Computed values

BiSb$_{3}$Te$_{4}$Se$_{2}$, ultrathin sheet by SevenNet-l3i5 (machine-learned potential) → alloy formation energy referenced to the corresponding Bi$_{2}$Te$_{2}$Se and Sb$_{2}$Te$_{2}$Se sheets 4.729 meV per atom
BiSbTe$_{2}$Se, ultrathin sheet by LDA (remark: doubtful: it includes the strain energy of another functional's geometry) → alloy formation energy referenced to the corresponding Bi$_{2}$Te$_{2}$Se and Sb$_{2}$Te$_{2}$Se sheets 1.172 meV per atom